Simulation summary

| Formula | Space group | System | Theory | Remark | Result |
|---|---|---|---|---|---|
| (100) β′-TiCu4 surface | - | slab thickness = 5.8 Å | PET-OMAD-S (machine-learned potential) | - | surface energy per unit area 2.27 J m-2 |
| Ru2PdNiGe4 | Pm | - | r²SCAN | - | lattice parameter a 5.669 Å; cell parameter along the b axis 3.207 Å; c-axis length 6.508 Å; density 9.232 g/cc; average distance from each atom to its closest neighbor 2.443 Å; average distance between Ge and its 6 nearest neighbours 2.510 Å |
| (100) BaAg2SnS2Se2 surface | C2 | slab thickness = 12.3 Å | PET-OMat-S+D3(BJ) (machine-learned potential) | - | surface energy per unit area 0.42 J m-2 |
| Hf5TiC6 | P-3m1 | Mn substituting for Hf (site 3 of 3), 1 in 20 | GGA-PBEsol | - | average DOS within approximately ±0.4 eV of the Fermi level 0.168 states/eV per atom; spin polarization P close to the Fermi level 2.30 %; total magnetic moment per cell 2.699 Bohr magnetons; maximum atom-resolved spin moment 2.431 Bohr magnetons |
| (001) ZrCo4Ge6 surface | I-42m | slab thickness = 8.5 Å | GGA-PBEsol | - | workfunction 4.95 eV |
| Sr2CuO2Br | R-3m | - | HSEsol | - | computed largest Eg near the Fermi energy 4.114 eV; computed E_LUMO − E_HOMO 4.114 eV |
| BaCa2La3Ge3Sn3 | C2 | - | GGA-PBEsol | - | average DOS within approximately ±0.4 eV of the Fermi level 0.663 states/eV per atom; ΔH_mix relative to CaLaGeSn (Amm2) and BaLaGeSn (Amm2) 11.94 meV atom⁻¹ |
| rock-salt TiC | - | Lu dopant on a Ti site, site fraction 1/16 | HSE | doubtful: it includes the strain energy of another functional's geometry | substitution energy 2.90 eV |
| (010) BeZn3SeTe3 surface | Cm | slab thickness = 8.3 Å | HISS | - | valence band maximum below the vacuum level 6.17 eV |
| NbCoAl5 | P4/mmm | neutral Nb-on-Co antisite defect, pure-element reservoirs, 28-atom supercell | r²SCAN | - | formation energy E_f 3.48 eV |
| BaSb2B2O7 | R32 | As dopant on a Sb site, site fraction 1/8 | DD-r²SCANH | - | computed largest Eg near the Fermi energy 4.723 eV; computed E_LUMO − E_HOMO 4.723 eV |
| (101) IrPtSn4 surface | P4/mmm | slab thickness = 3.7 Å | r²SCAN+rVV10 | doubtful | average DOS within approximately ±0.2 eV of the Fermi level 0.619 states/eV per atom |
| ordered BaZn0.75Cd0.25OS | Cm | - | GGA-PBEsol | - | average Cd nearest-neighbor distance 2.123 Å; average Zn nearest-neighbor distance 1.886 Å |
| LaNiGe | P4/nmm | - | r²SCAN | - | lattice parameter a 4.271 Å; c-axis length 6.882 Å; density 7.147 g/cc; average distance from each atom to its closest neighbor 2.641 Å; smallest interatomic separation 2.469 Å |
| HfZrCN | I-4m2 | - | DFT-LDA | doubtful: it includes the strain energy of another functional's geometry | formation energy from the elements -1.76 eV/atom |
| ordered Ge0.5SiSn0.5C | P63mc | - | OFR2 | - | average DOS within approximately ±0.4 eV of the Fermi level 0.136 states/eV per atom |